Simulation summary

## Ta-Rh-Co-Al compound TaRh3Co3Al (#38)
r2SCAN meta-GGA results
a-axis lattice constant: 4.200 Å
b: 5.324 Å
c lattice constant: 9.176 Å
volumetric mass density: 11.22 g/cc
mean nearest-neighbour distance: 2.557 Å
Ta–neighbour distance averaged over the 12 closest atoms: 2.643 Å

## scandium nitride Sc2N (#186), (11-20) facet, 9.6 Å thin film
HISS results
remark: doubtful: it includes the strain energy of another functional's geometry
γ_surf: 1.7 J m-2